Calculated properties

Q: What does rev-vdW-DF2 give for Ru(10-11) with adsorbed HCOOH?
A: The d_min(O–Ru), adsorbate O to surface Ru is 2.08 Å, the d_min(C–Ru), adsorbate C to surface Ru is 2.12 Å, the maximum O-C bond length within the adsorbate is 1.45 Å, the internal C-H bond length of the adsorbate is 1.11 Å and the internal O-H bond length of the adsorbate is 0.99 Å.